Calculated properties

crystal, space group, case, method, remark, surface energy γ [J/m^2]
(100) Ag5Se2S surface, Imm2, 10.9 Å thick film, r²SCAN, doubtful: it includes the strain energy of another functional's geometry, 0.3
AgCu9, C2/m, "(010) surface, 5.4 Å film", PET-MAD-S 1.6 (machine-learned potential), -, 1.6
(0001) Co2AlGe2 surface, P-3m1, 9.4 Å thick film, PBEsol, -, 1.2
(100) MgZr2In surface, I4/mmm, 10.9 Å thick film, r²SCAN, -, 1.5